DFT results

Mn₂Co₄GeSb in #123
functional: WC
electronic density of states near the Fermi level (within about 0.2 eV): 0.331 states/eV per atom
DOS spin polarization near EF: 54.47 %
maximum local spin moment: 3.237 Bohr magnetons

V₃B₄ in #71
functional: DFT (LDA)
calculated energy band gap: 0.0 eV

Hf₂TiS₄Se₂ in #8
functional: HSE06+D3
unit-cell edge length a: 18.61 Å
cell length b: 3.588 Å
c-axis lattice parameter: 6.094 Å
volumetric mass density: 5.641 g/cc
mean NN distance: 2.494 Å
interaxial angle β in the conventional cell: 90.21 deg

MgTaRuAu in #216, in the MgTaRuIr lattice
functional: PBEsol+DMFT
largest local d moment surviving at long times in the paramagnet: 0.169 Bohr magnetons
largest instantaneous d-electron local moment: 1.426 Bohr magnetons
quasiparticle mass enhancement: 1.092